First-principles data

Crystal & Space group & Case & Functional & Density of states within about 0.4 eV of the Fermi level [states/eV per atom] \\
\hline
gamma-titanium aluminide & P4/mmm & magnesium-on-aluminum substitution, Mg doping level: 6.25% & PBEsol & 0.923 \\